Calculated properties

r2SCAN run on cubic Ti2TaNb (F-43m, No. 216) finished: magnitude of the Ti spin magnetic moment with spin-orbit coupling = 0.89 Bohr magnetons, magnitude of the Nb spin magnetic moment with spin-orbit coupling = 0.27 Bohr magnetons, total spin magnetic moment with spin-orbit coupling = 1.80 μB per formula unit
r2SCAN shifted to the HSE06 gap run on RbCdGaF6 (Imma) finished: static index of refraction (electronic only) = 1.46, clamped-ion dielectric permittivity ε(∞) = 2.12, real part of the complex refractive index at 589 nm = 1.46, long-wavelength refractive-index anisotropy = 0.005, birefringence at 589 nm = 0.005, ν_d = 84
r2SCAN+rVV10 run on Cs2BiTe3 (Cmcm) finished: interband contribution to ε_2 at 3 eV = 8.3, interband contribution to ε_2 at 5 eV = 4.9
r2SCAN+rVV10 run on triclinic PON3F2 (P-1, No. 2) finished: number of electrons in occupied 3p states per P atom = 1.2, barycentre of the filled part of the P 3p band referenced to the valence band edge E_v = -6.46 eV, number of electrons in occupied 2p states per O atom = 4.9, barycentre of the filled part of the O 2p band referenced to the valence band edge E_v = -1.89 eV, number of electrons in occupied 2p states per N atom = 3.2, barycentre of the filled part of the N 2p band referenced to the valence band edge E_v = -4.22 eV
HSE06 run on orthorhombic Al2TeO6 (Pnnm, No. 58) finished: calculated minimum vertical gap between the valence and conduction bands = 5.02 eV, calculated band gap including spin-orbit coupling = 5.02 eV, calculated lowest direct bandgap including spin-orbit interaction = 5.02 eV
r2SCAN+rVV10 run on hexagonal strontium nitride iodide (P6_3/mmc, No. 194) finished: energy above the convex hull = 0.0 meV atom⁻¹, atomization energy per atom = 3.88 eV per atom, mass per unit volume = 4.94 g/cm3, formation energy with SOC = -1.343 eV per atom
r2SCAN+rVV10 run on tetragonal FrCuBr2 (P4_2/m, No. 84) finished: ΔE_f = -1.11 eV per atom
r2SCAN run on orthorhombic Mg3PdPt2 (Cmmm, No. 65) finished: Fermi-level density of states = 0.20 per eV per atom
r2SCAN+U run on trigonal ErNiNpO6 (P-31c, No. 163) finished: abs(m_s) on Ni (SOC, no 4f moments) = 1.68 Bohr magnetons
r2SCAN run on orthorhombic Ca4AuSn3 (Pmm2, No. 25) finished: d_NN(Au–Sn) = 2.81 angstrom, shortest Sn–Sn bond length = 2.90 angstrom, d_NN(Ca–Au) = 3.07 angstrom, d_NN(Ca–Sn) = 3.23 angstrom
r2SCAN+rVV10 run on monoclinic TlPb2NpBr8 (P2/m, No. 10) finished: electron effective mass along [010] = 12 m₀, effective electron mass at 2° to the a* axis = 28 m₀, conduction-band effective mass at 2° from the c axis = 34 m₀
r2SCAN+U shifted to the HSE06 gap run on monoclinic CsNa2MoF6 (P2_1/c, No. 14) finished: optical absorption edge at 1 μm⁻¹ (direct transitions only) = 6.97 eV, calculated absorption edge offset above E_g = 3.11 eV, optical absorption edge at 10 μm⁻¹ (direct transitions only) = 8.26 eV, direct optical absorption coefficient α at λ = 589 nm = 0.00 per μm, ideal solar conversion efficiency of a 0.5 micron thick PV cell without phonon-assisted absorption = 0.0 %